Computed values

The band of the antisymmetric C-H stretch of CH3 bonded to N (the higher in wavenumber of 2 such; 4 modes per cell) at the reacting site after the step Hf(NEtMe)4 → Hf(NEtMe)3* + NEtMe* on bare (0001)-oriented β-Si3N4 surface (1.5 nm² surface cell) was studied in PBEsol (remark: such values missed their lab check in r2SCAN+rVV10; the product may have lower forms), where its harmonic wavenumber (intensity-weighted mean) equals 2990 cm-1.
C_i in diamond cubic Si (Fd-3m, No. 227) (charge +1, C2v symmetry, local vibrational mode: the 2nd highest of 2) was studied in PBEsol at r²SCAN's lattice, where its harmonic wavenumber (64-site cell) equals 882 cm-1.
Within PBEsol, the band of the bend of OH bonded to Si (the highest in wavenumber of 4 such; one mode per cell) at the reacting site before the step O-H* + SiMe3(NMe2) → O-SiMe2(NMe2)* + CH4 on amorphous SiO2 with 4.1 OH per nm² (1.5 nm² cell) (remark: such values missed their lab check in r2SCAN+rVV10; one small patch, and a learned potential made the glass) is found to have a harmonic wavenumber of 1176 cm-1.
Within PBEsol, the band of the skeletal bend at Si bonded to two C, N and O (mixed with the Hf-O stretch of O bonded to Hf and Si; the higher in wavenumber of 2 such; one mode per cell) at the reacting site after the step O-H* + SiMe2(NMe2)2 → O-SiMe2(NMe2)* + HNMe2 on hydroxylated monoclinic HfO2(-111) with terminal and bridging OH densities of 2.3 and 2.3 nm⁻² respectively (1.3 nm² surface cell) (remark: such values missed their lab check in r2SCAN+rVV10; the product may have lower forms; less sure, as it couples to atoms that were held) is found to have a harmonic wavenumber of 473 cm-1.
The band of the bend of OH bonded to two Al (the 4th highest in wavenumber of 4 such; one mode per cell) at the reacting site after the step O-H* + O-HfCl3* → (O)2HfCl2* + HCl (earlier: HfCl4 binds at O-H and loses Cl as HCl) on (0001)-oriented α-Al2O3 with a hydroxylated surface (15.3 bridging OH sites/nm²) (1.4 nm² surface cell) was studied in PBEsol (remark: such values missed their lab check in r2SCAN+rVV10; the product may have lower forms; less sure, as it couples to atoms that were held), where its harmonic wavenumber equals 767 cm-1.
Within RPBE at r²SCAN's lattice, a nearest-neighbor Si_C–O_i pair in 4H-SiC (4H polytype, charge +2, C1 symmetry, local vibrational mode: the 2nd highest of 5, mostly of atoms other than the defect's O and Si, in a phonon gap) (remark: its lab check passed, but had no case like this) is found to have a harmonic wavenumber of 696 cm-1.
Within r²SCAN+rVV10, the band of the umbrella of CH3 bonded to N (6 modes per cell) at the reacting site after the step O-H* + Hf(NMe2)4 → O-Hf(NMe2)3* + HNMe2 on Ge(100)-(2×1), with one OH and one H on each dimer, and every OH on the same side of the row (1.3 nm² cell) (remark: the product may have lower forms) is found to have a harmonic wavenumber (intensity-weighted mean) of 1442 cm-1 and a harmonic wavenumber with D in place of H of 1089 cm-1.